Calculated properties

When Na2Fe2MoO5 (P-1) is calculated with r²SCAN+U, the calculated density is 5.11 g cm⁻³.